Simulation summary

r2SCAN predicts that Si2ON2 [Cmc21] has an elastic constant C11 of 325 GPa, an elastic constant C12 of 79.8 GPa, an elastic constant C13 of 52.2 GPa, an elastic constant C22 of 247 GPa, an elastic constant C23 of 31.5 GPa and an elastic constant C33 of 338 GPa.
r2SCAN predicts that Ca2N8Si5 [Cc] has an elastic constant C44 of 109 GPa, an elastic constant C55 of 107 GPa, an elastic constant C66 of 79.0 GPa, an elastic constant C15 of 5.5 GPa, an elastic constant C25 of -1.0 GPa and an elastic constant C35 of -20.0 GPa.
r2SCAN+rVV10 and r2SCAN gives AsCaSeY [R3m] an elastic constant C11 of 125 GPa, an elastic constant C12 of 31.9 GPa, an elastic constant C13 of 38.6 GPa, an elastic constant C33 of 110 GPa, an elastic constant C44 of 51.0 GPa and an elastic constant C14 of 11.5 GPa.
r2SCAN+rVV10 and HSE06 gives AlGaMnSe4 [I-4] an elastic constant C11 of 57.4 GPa, an elastic constant C12 of 27.2 GPa, an elastic constant C13 of 35.8 GPa, an elastic constant C33 of 62.1 GPa, an elastic constant C44 of 32.7 GPa and an elastic constant C66 of 26.6 GPa.
r2SCAN+rVV10 and r2SCAN predicts that Au2BaGeS2Se2 [C2] has an elastic constant C11 of 54.1 GPa, an elastic constant C12 of 29.7 GPa, an elastic constant C13 of 30.5 GPa, an elastic constant C22 of 38.7 GPa, an elastic constant C23 of 32.2 GPa and an elastic constant C33 of 62.4 GPa.
r2SCAN predicts that AlBiO3 [R3m] has an elastic constant C11 of 306 GPa, an elastic constant C12 of 89.8 GPa, an elastic constant C13 of 31.9 GPa, an elastic constant C33 of 275 GPa, an elastic constant C44 of 40.6 GPa and an elastic constant C14 of -38.7 GPa.
r2SCAN+rVV10 and r2SCAN gives Sr2Ca2SbAsO [I4mm] an elastic constant C11 of 113 GPa, an elastic constant C12 of 32.5 GPa, an elastic constant C13 of 25.6 GPa, an elastic constant C33 of 93.5 GPa, an elastic constant C44 of 33.4 GPa and an elastic constant C66 of 52.4 GPa.
r2SCAN and HSE06 gives Cr4NiS8Zn [F-43m] an elastic constant C11 of 112 GPa, an elastic constant C12 of 83.0 GPa and an elastic constant C44 of 44.3 GPa.
r2SCAN predicts that Ge2Na2S6Zn [Cc] has an elastic constant C44 of 19.1 GPa, an elastic constant C55 of 9.3 GPa, an elastic constant C66 of 17.5 GPa, an elastic constant C15 of 4.8 GPa, an elastic constant C25 of 6.7 GPa and an elastic constant C35 of 4.0 GPa.
r2SCAN gives MgO5SiTi [Cc] an elastic constant C46 of 6.3 GPa.
r2SCAN+U and HSE06 gives In3MoO7 [P21] an elastic constant C44 of 78.7 GPa, an elastic constant C55 of 75.7 GPa, an elastic constant C66 of 69.7 GPa, an elastic constant C15 of -14.7 GPa, an elastic constant C25 of 16.8 GPa and an elastic constant C35 of -1.8 GPa.
r2SCAN+rVV10 and r2SCAN predicts that K2S3 [Cmc21] has an elastic constant C44 of 11.4 GPa, an elastic constant C55 of 15.7 GPa and an elastic constant C66 of 14.7 GPa.